rev-vdW-DF2 predicts that IBr<sub>3</sub> [P-1] (at 1 GPa) has a hole mass (harmonic mean over directions) of 1.801 m_e.
r2SCAN gives MgTa2O6 [P42/mnm] (-4.5% biaxial strain in the (001) plane, other dimensions held) a hole mass (harmonic mean over directions) of 1.693 m_e, an energy relative to the unstrained cell of 70.32 meV/atom and a mean in-plane stress, positive in tension of -24.39 GPa.